Calculated properties

With r2SCAN+rVV10, we obtain for a surface Zr atom (bonded to 6 O, and to C of the adsorbate; 1.6 Å below the adsorbate-free surface's top heavy atom) beside intact adsorbed pyrrole on hydroxylated monoclinic ZrO₂ (1̄11) facet with 4.5 μ-OH groups per nm² (coverage 0.75 per nm²) a length of the shortest zirconium–oxygen bond of 2.01 Å, a longest Zr-O bond distance of 2.33 Å and a d(Zr–C_ads) of 2.88 Å.